the midpoint of the slip by 1/3[1-100] on (0001) in a random hcp Ru0.833Mo0.167 alloy, without segregation
functional: DFT (r2SCAN)
remark: rough
increase in separation across the fault, along the fault normal: 0.10 Å